Calculated properties

DFT (r2SCAN) predicts that the Co-N pair (Co on Cu's site and interstitial N) in Cu in Fm-3m (108-site supercell, 3.12 Å apart, sharing 3 host neighbours, N beside 6 Cu) has a shortest nitrogen-copper distance of 1.92 Å.

r2SCAN ΔSCF on r2SCAN+rVV10 geometries gives a surface O atom (bonded to H and Hf, and to Si of the adsorbate; accepting an H bond from O; level with the adsorbate-free surface's top heavy atom) beside intact adsorbed SiH3(NMe2) on (-111)-oriented monoclinic HfO2 after surface hydroxylation (2.3 × 10¹⁴ terminal and 2.3 × 10¹⁴ bridging OH groups/cm²) (coverage 0.76 per nm²) (remark: its lab check passed, but had no case like this) an O 1s BE (vs. E_vac of the adsorbate-free surface, one-point calibration to experiment) of 537.66 eV, an O 1s binding energy shift relative to the substrate peak of 2.45 eV, an initial-state contribution to the substrate-referenced oxygen 1s binding-energy shift of 1.27 eV and a ΔBE_final(O 1s) vs. substrate peak of 1.18 eV.

HSE06 ΔSCF on r2SCAN+rVV10 geometries predicts that a C atom (bonded to 3 H and C; 3.8 Å above the adsorbate-free surface's top heavy atom; one of 2 alike) of intact adsorbed SiH2(NEt2)2 on dehydrated amorphous SiO2 with strained, exposed Si sites and 1.4 free OH/nm² (coverage 0.69 per nm²) (remark: not checked against measurements; one small patch, and a learned potential made the glass; the surface is metastable, as it has a lower form; at best metastable, as a reacted form is lower) has a shift in C 1s core-electron binding energy from that of C bonded to 3 H and C in gas-phase SiH2(NEt2)2 of 1.07 eV.

DD-PBE0 on r2SCAN geometries gives an Fe-atom interstitial in amorphous SiCN:H film material with hydrogen concentration of 39 at.% (charge +2, Fermi level at mid-gap, mean over cells' lowest sites) (remark: not checked against measurements; the glass is a bond-switching model; the glass settled further in some cells) a solution energy referenced to the isolated Fe atom of -0.53 eV.

optB86b-vdW on r2SCAN geometries predicts that Ga migration by the vacancy mechanism in IrO2 in P42/mnm (on Ir's site, paired with a vacancy of Ir, rich limits set by the pure elements or spontaneous vacancies, ignoring other compounds) (remark: the same calculation in r2SCAN missed its lab check; diffusion in real samples may be far faster) has an activation energy of diffusion with equilibrium vacancies, Ir-rich of 7.70 eV and an activation energy of diffusion with equilibrium vacancies, O-rich of 4.86 eV.

HSE06 on r2SCAN geometries predicts that an O atom (bonded to 2 Ga and 1 Zn; 3.07 Å from the defect) at an O vacancy (charge 0; the missing O was bonded to 3 Ga; nearest metals Ga at 1.5 Å, Ga at 1.8 Å, Ga at 2.4 Å, Zn at 3.2 Å and Ga at 3.5 Å) in Ga-Zn-O in the amorphous phase (Ga:Zn at. ratio 5:1) (remark: such values missed their lab check; a learned potential made the glass) has an oxygen-17 quadrupolar coupling C_Q of 6.06 MHz.

HSE06 on r2SCAN geometries gives a Zn atom (neighbours O at 1.95, 2.03 and 2.06 Å; H at 1.67 Å; nearest metal In at 3.01 Å; 1.67 Å from the defect) at an O vacancy holding two H (charge +2; as one H on metal and a hydroxyl; the missing O was bonded to 2 In and 1 Zn; nearest metals Zn at 1.8 Å, In at 2.2 Å, In at 2.5 Å, In at 3.4 Å and In at 3.4 Å) in In-Zn-O in the amorphous phase (In:Zn at. ratio 5:1) (remark: such values missed their lab check; a learned potential made the glass) a ⁶⁷Zn quadrupolar coupling constant C_Q of 17.9 MHz and an EFG tensor asymmetry of 0.39.

DFT (r2SCAN) gives a Ga atom (bonded to 4 O; 3.74 Å from the defect) at an O vacancy (charge 0; the missing O was bonded to 3 In and 1 Ga; nearest metals In at 1.8 Å, In at 2.0 Å, Ga at 2.1 Å, In at 2.7 Å and Ga at 3.7 Å) in In-Ga-O in the amorphous phase (In:Ga at. ratio 3:1) (remark: such values missed their lab check; a learned potential made the glass; it may ionize in a larger cell) a NQCC C_Q for Ga-71 of 22.5 MHz and an EFG tensor asymmetry of 0.88.

r2SCAN with HSE06 band edges + a hydrogenic model with r2SCAN's band mass gives Er at the Zn position (Er_Zn) in MgZn3Se4 in P-43m (an ordered alloy) (remark: the host's gap may be too narrow; this method missed its lab check; 4f levels left out) a (+1/0) charge transition level above the VBM of 2.61 eV and a (+1/0) charge transition level below the CBM of 0.03 eV.

r2SCAN on r2SCAN+rVV10 geometries predicts that an O atom (bonded to H and C, and to Al of the surface; donating an H bond to F) of intact adsorbed acetylacetone (enol) on F/AlN(0001) at θ = 0.75 F per surface Al (coverage 1.00 per nm²) (remark: the slab has an unscreened polarization field; a bond of the surface opens) has a ground-state Bader charge of O of -1.35 e, a Bader charge of O with the core hole (hole charge included) of -0.83 e and a ΔN_Bader of the adsorbate (core-hole state minus ground state, overestimates charge transfer) of 0.15.

harmonic transition-state theory on optB88-vdW//rev-vdW-DF2 gives the reaction HCOOH* → CHOH* + O* on Mo(110) precovered with 2.9 (CH3)3CN per nm² (1.75 nm² cell) (remark: the same calculation in rev-vdW-DF2 missed its lab check on clean surfaces' barriers; any barrier to entering the layer is left out) a log10 of the unblocked reaction probability per gas-surface encounter at 300 °C (no blocking by the layer) of 0.0.

rev-vdW-DF2 predicts that a supported Rh_6 cluster on bare m-ZrO2(-111) (unreacted with the surface) (remark: the same calculation in r2SCAN+rVV10 missed its lab check) has a heaped or upright form energy, taken relative to the flat-lying form of -1.40 eV.

LAK on r2SCAN geometries gives an O atom (bonded to 2 In and 2 Ga at 1.93 to 2.22 Å) in amorphous In-Ga oxide (In:Ga = 1:1) (defect-free, quenched sample 6) (remark: such values missed their lab check; a learned potential made the glass; the sign means little, as η is near 1) an oxygen-17 quadrupolar coupling C_Q of -1.76 MHz.

r2SCAN ΔSCF on r2SCAN+rVV10 geometries gives an N atom (bonded to 2 C and Al; accepting an H bond from O) of intact adsorbed Al(NMe2)3 on Si(100)(2×1) with 0.5 ML OH and 0.5 ML H paired on each dimer, with OH confined to one side of the row (coverage 0.85 per nm²) (remark: not checked against measurements; the surface is metastable, as it has a lower form; at best metastable, as a reacted form is lower) a N 1s core-level shift (CLS) with respect to nitrogen bonded to 2 C and one Al in the free tris(dimethylamido)aluminium molecule of -1.06 eV, an initial-state part of the N 1s shift (relative to N bonded to 2 C and Al in gaseous Al(NMe2)3) of 0.19 eV and a final-state (screening) part of the N 1s shift (relative to N bonded to 2 C and Al in gaseous Al(NMe2)3) of -1.25 eV.

r2SCAN+rVV10 predicts that the reaction N-H* + TiBr4 → N-TiBr3* + HBr (first ligand exchange) on TiN(111) surface with every next-layer N site occupied by NH (0.93 nm² cell) (remark: this method missed its lab check on barriers; a higher saddle may lie on the way; a lower path may exist) has an activation barrier from the adsorbed state of 0.85 eV, a TS energy vs. separated reactants of -0.39 eV and an activation energy of the reverse reaction starting from an intermediate of 0.76 eV.

RPBE on r2SCAN geometries predicts that Ti at the Ta position (Ti_Ta) in TaN in P-62m (the lowest of the inequivalent sites, rich limits set by the pure elements or spontaneous vacancies, ignoring other compounds) (remark: not checked against measurements; may not be converged with the cell's size) has a heat of solution of bulk titanium at the Ta-rich limit of -1.37 eV and a heat of solution of bulk titanium at the N-rich limit of -3.34 eV.

ωB97M-V/SMD//B3LYP-D4 predicts that the intermediate in the aqueous cleavage of the Ge-Si bond of Ge(SiH3)2(OH)-SiH3 (a cluster model of SiGe) by F⁻ with NH4⁺ (3 further explicit waters, etchant at 1 mol/L, its parts already together, direct path with no adduct; at this point: with the bond broken and a new group on the center) has an IAO-derived charge of the germanium center of 0.86 e, a partial charge on the leaving silicon from intrinsic atomic orbital analysis of -0.25 e and a Ge-F WBO (newly formed bond) of 0.55.

LC-ωPBE-D3(BJ)/SMD//B3LYP-D4 gives the aqueous cleavage of the Ti-O bond of TiF3-OSi(OH)3 (a cluster model of a silicate of Ti) by HF (3 further explicit waters, etchant at 1 mol/L, a path on which the metal first binds the new group) (remark: this method missed its lab check; includes the metal's uptake of water; the metal may hold too few waters; forms with a further bridge, which can be much lower, were left out) a G(reactant complex) − G(separated reactants) at 25 °C of -24.8 kJ mol⁻¹, a G(TS1) − G(separated reactants) for Ti–F bond formation with H transfer at 25 °C of 2.5 kJ mol⁻¹, a free energy of intermediate 1 (bond not yet cleaved, new ligand other than water bound to the metal) at 25 °C with respect to the separated reactants of -28.7 kJ mol⁻¹, a relative Gibbs energy ΔG of INT2 (bond uncleaved, incoming non-water group bound to the metal, 25 °C, separated reactants as zero) of -44.1 kJ mol⁻¹, a relative Gibbs energy of TS3 (Ti-O scission, 25 °C, separated reactants = 0) of -7.4 kJ mol⁻¹ and a G(product complex) − G(separated reactants) at 25 °C of -40.3 kJ mol⁻¹.

HSE06-D3(BJ)//r2SCAN+rVV10 predicts that the reaction Zr(SCH3)* + 3 F* → Zr vacancy + ZrF3(SCH3)(g) at a top Zr atom (originally bonded to 6 F; already out on the surface, 6.4 Å from its lattice site) on fluorinated monoclinic ZrO2(-111), with 18.0 F per nm² (in a rebuilt form of the surface, 1.33 nm² cell) (remark: not checked against measurements; the surface has many rebuilt forms, and lower ones may exist; the surface is metastable, as it has a lower form) has an energy cost of releasing the etch product from the surface into the gas phase of 2.77 eV.

DFT (r2SCAN) gives a Ga atom (bonded to 5 O; 3.98 Å from the defect) at an O vacancy holding one H (charge +1; as H on metal; the missing O was bonded to 1 In, 1 Ga and 1 Zn; nearest metals Ga at 1.9 Å, In at 2.1 Å, Zn at 2.2 Å, Ga at 3.5 Å and Zn at 3.6 Å) in amorphous phase of In-Ga-Zn-O with 1:4:1 cation stoichiometry (remark: not checked against measurements; a learned potential made the glass; without the cell's charged background, about 0.2 eV higher per unit of positive charge; with the core hole its sign may differ) an initial-state contribution to the Ga 1s binding energy shift from the average over Ga atoms in the defect-free film of 0.16 eV and a Ga 1s BE shift (initial state only, same atom, defective minus pristine) of 0.26 eV.

HSE06 (partly with r2SCAN force constants) + T-matrix gives the H interstitial (H_i) in argutite (GeO2) (charge +1) (remark: not checked against measurements; the defect's scattering is probably a little low; a charged defect's resonance can depend on the cell's size) a frequency of the lowest phonon-scattering resonance, sharp or broad, determined from scattering phase shifts of 9.5 THz.

ωB97M-V on a saddle from the learned potential OrbMol-v2 gives the reaction of Pt(NH2)F5 with NH3 to form Pt(NH2)2F4 and HF in the gas phase (remark: not checked against measurements; DFT didn't confirm this saddle; strong spin-orbit coupling is left out) a relative electronic energy ΔE of the singlet TS (separated reactants as zero) of 1.0 kJ mol⁻¹.

HISS gives the Al–vacancy complex (Al_Si–v_Si) in 4H-SiC in P6_3mc (on the hexagonal site of Si and the quasi-cubic site of Si, net spin 3 μB at charge -2 and 2 μB at charge -3) (remark: the spin is unsure; the pair isn't bound at some charges; such values missed their lab check) an emission linewidth at 0 K for hole capture by the -3 charge state of 0.41 eV.

rev-vdW-DF2 gives surface decomposition of AlH3* to AlH2* + H* on the Al termination of Ni2Al3(10-11) a d(Al–H) at the transition state for the bond being cleaved of 2.89 Å, a magnitude of the imaginary vibrational wavenumber at the saddle point, slab kept rigid of 369 cm-1, a Bader charge on the adsorbate in the transition state (net) of -1.33 e and a zero-point energy correction to the forward activation energy of -0.07 eV.

DFT (r2SCAN) predicts that an In atom (bonded to 6 O; 2.78 Å from the defect) at interstitial H (charge +1; as a hydroxyl; nearest metals In at 2.5 Å, In at 2.6 Å, Zn at 2.7 Å, In at 2.8 Å and Zn at 2.9 Å) in amorphous In-Zn oxide (In:Zn = 2:1) (remark: such values missed their lab check, which had only other elements; a learned potential made the glass) has a QCC C_Q for In-115 of 167 MHz and an EFG tensor asymmetry of 0.40.

DFT (r2SCAN) gives an O atom (bonded to 1 In, 1 Ga and 1 Zn; 2.68 Å from the defect) at interstitial H (charge +1; as a hydroxyl; nearest metals Zn at 2.5 Å, Ga at 2.5 Å, Zn at 2.5 Å, In at 2.7 Å and In at 2.7 Å) in amorphous phase of In-Ga-Zn-O with 2:1:2 cation stoichiometry (remark: such values missed their lab check; a learned potential made the glass; includes a lasting rearrangement of the glass) an oxygen-17 quadrupolar coupling C_Q of 4.22 MHz and an EFG tensor asymmetry of 0.77.

r2SCAN+rVV10//rev-vdW-DF2 gives the dissociation of adsorbed SiH2I2 into adsorbed SiHI2 and H on the I-covered, Si-terminated NbSi2(10-12) surface (5.2 I nm⁻²) (1.53 nm² cell) (remark: not checked against measurements; the surface itself rearranges) a reaction energy relative to isolated adsorbed species, without coadsorbate interactions of -0.17 eV.

r2SCAN+rVV10 gives the etch step *InF2 + *O + HF(g) + H2O(g) → *InF2-F + *O-H + H2O(g) (HF splitting its H-F bond over InF2 and O, with H2O as the proton's relay) on fluorinated bixbyite In2O3(111), with 3.4 bridging F per nm² (1.78 nm² cell) a change in supercell dipole along the outward surface normal, from the pre-reaction surface to the post-reaction surface free of gaseous products of -0.20 e Å.

hybrid DFT (HSE06) gives Cr on Al's site in alpha-Al2O3 in R-3c (charge +1, spin 1, about C1 symmetry, nucleus: O with 1 Cr at 1.85 Å and 3 Al at 1.89 to 2.03 Å, 1.85 Å from the atom with the most spin) a local p-channel spin population (PAW-sphere projection) of -0.006 electrons.

transition-state theory on ωB97M-V gives the gas-phase reaction RhCl(PF3)2 + H2 → RhH(PF3)2 + HCl (remark: not checked against measurements; the saddle lies below the separated products; oxidative addition wasn't searched) a log10 of the effective first-order rate constant in s⁻¹ for 100 Pa of coreactant at 200 °C of 0.1, a log10 of the effective first-order rate constant in s⁻¹ for 100 Pa of coreactant at 300 °C of 1.6 and a log10 of the effective first-order rate constant in s⁻¹ for 100 Pa of coreactant at 400 °C of 2.6.

DFT (r2SCAN) gives a free-standing 1.19 nm thick (111) film of Au in Fm-3m (5 atomic layers, with 6.8 N atoms/nm² adsorbed in an ordered layer on the top face) (remark: the adsorbed layer is unstable against desorbing as molecules) a DOS at EF per conductor atom of 0.335 states/(eV atom).

LC-ωPBE-D3(BJ)/SMD//B3LYP-D4 gives aqueous-phase Si–H scission by OH⁻ in the Si(SiH3)2(OH)-H cluster model of Si (3 further explicit waters, etchant at 1 mol/L, associative path) (remark: this method missed its lab check) a G(first intermediate, adduct) − G(separated reactants) at 25 °C of 19.4 kJ mol⁻¹ and a free energy of intermediate 2, with the bond cleaved and a new group on the centre, relative to the isolated reactants at 25 °C of 35.6 kJ mol⁻¹.